DFT results

C11b NbSi2(103) | r2SCAN | electron work function 4.39 eV [experiment: NbSi2 (P6222): work function = 4.19 eV (298 K)]